DFT results

compound & space group & case & method & remark & result \\
\hline
SnAg₄La₅ & P4/mmm, no. 123 & using the La₅Ag₄Al cell parameters & DFT-r2SCAN & - & average nearest-neighbour interatomic distance 3.286 angstrom; average distance from the Sn site to its 8 nearest neighbors 3.367 angstrom \\
GeSeTe & - & freestanding sheet, -0.5% in-plane biaxial strain & DFT-r2SCAN & doubtful & workfunction 5.31 eV \\